According to r2SCAN with half a core hole, an O atom (neighbours Ga at 1.84 Å (which has 4 O), Zn at 1.88 Å (3 O), In at 2.15 Å (5 O); 2.98 Å from the defect) at an O vacancy (charge +2; the missing O was bonded to 1 In, 1 Ga and 1 Zn; nearest metals In at 2.2 Å, Zn at 2.2 Å, Ga at 2.8 Å, Zn at 3.1 Å and In at 3.5 Å) in InGaZnO4 (amorphous, low density, 5.24 g/cm³) (remark: such values missed their lab check; a learned potential made the glass; includes a lasting rearrangement of the glass) has a shift of the onset of the O K-edge absorption (relative to the same atom without the defect) of 0.32 eV and a shift of the centroid of the O K-edge absorption (relative to the same atom without the defect) of 0.09 eV.